{"compound": "FrTaCl6", "space_group": "P63mc", "method": "DD-r2SCANH with spin-orbit coupling", "offset of the lowest direct gap above the band gap computed with DD-r²SCANH [eV]": 0.00}